r2SCAN+rVV10 run on Ca1 F18 N1 O1 P3 (P3) finished: magnetization M = 0.00 μB per atom
rev-vdW-DF2 run on Hg3 O6 S2 (P-1) finished: density = 6.59 g cm⁻³, energy above the convex hull of competing phases = 49 meV per atom
r²SCAN run on Ga7 Pt3 (Im-3m), (111) surface plane finished: workfunction = 4.13 eV
r2SCAN+rVV10 run on Ba1 K1 Sb1 (P63/mmc) finished: volume = 38.2 A^3/atom
r2SCAN+U run on Ni1 O4 Pb2 (P4122) finished: maximum local magnetic moment = 1.70 μB, magnetic polarization J = 0.00 T, ferromagnetic stabilization energy relative to the lowest competing magnetic order = -2.1 meV per magnetic atom
r2SCAN+D4 run on As2 Hf1 S2 Si2 (P-3m1) finished: modulus of elasticity in shear = 25 GPa, Young modulus = 61 GPa
evGW0 from r2SCAN run on Be2 N3 P1 (Cc) finished: minimum direct band gap (evGW0) = 5.98 eV
r²SCAN run on Al4 Cu9 Sr1 (I4/mcm) finished: resistivity ρ at 300 K = 20.4 μΩ cm
r2SCAN+rVV10 run on zinc selenate (I-4) finished: ΔE_f = -1.03 eV/atom [observed: ZnSeO4 (phase not stated): formation enthalpy -674 kJ/mol]
r²SCAN run on Co4 Ni4 Pt1 (I4/mmm) finished: volume = 11.2 A^3/atom
a learned potential, harmonic, on a structure that the potential relaxed and DFT didn't run on Cu1 Mo2 O7 (C2/m) finished: lowest zone-center optical phonon frequency (MLIP, imaginary shown as negative) = -169 1/cm, highest zone-centre mode wavenumber from an ML force field neglecting LO/TO splitting = 1006 1/cm, lowest phonon frequency at cell-doubling wavevectors from a machine-learning potential (negative if imaginary) = -165 1/cm, frequency of the most unstable phonon mode with a machine-learned interatomic potential (negative, or 0 if all modes are stable) = -169 1/cm, upper limit of the phonon spectrum predicted by an ML potential = 1018 1/cm
r2SCAN+rVV10 run on Cs4 Mg7 Sb14 (P23) finished: magnetization M = 0.00 μB per atom
r2SCAN+rVV10 run on Cs1 F1 Hf1 O2 (P4/mmm), (101) surface plane finished: surface formation energy = 0.63 J/m^2
phonons alone in r2SCAN, at 300 K run on Be2 Nb5 Si1 (I4/mcm), spin-orbit: if heavy finished: phonon contribution to the electrical resistivity at 300 K at the r2SCAN level, with any spin-orbit coupling (SOC) correction included = 77.41 μΩ cm, electronic mean free path ℓ at T = 300 K from r²SCAN, with any spin–orbit coupling correction included = 2.5 nm
r²SCAN run on Ca3SbBO3 (P63/mmc), (10-12) surface finished: surface formation energy = 0.98 J/m^2
Boltzmann transport at a constant relaxation time (r2SCAN's bands fitted to HSE06's, with spin-orbit coupling) run on Cu4 K1 O4 Tl3 (Cm), temperature: 300, bands: hse06, doping: 19 finished: S (n_e = 10¹⁹ cm⁻³, T = 300 K, constant τ) = -222 uV/K, transport effective mass at an electron density of 10¹⁹ cm⁻³ and 300 K = 0.52 m_0, Fermi surface complexity factor at an electron concentration of 10¹⁹ cm⁻³ and 300 K = 1.0, maximum n-type power factor at 300 K (τ = 10 fs) = 3.1 μW/(cm K²), (S²σ)_max for electron doping along the highest-PF axis (CRTA, τ = 10 fs, T = 300 K) = 4.2 μW/(cm K²), ratio of the maximum n-type power factor along the best axis to the worst-axis power factor at the same carrier concentration and 300 K = 2.0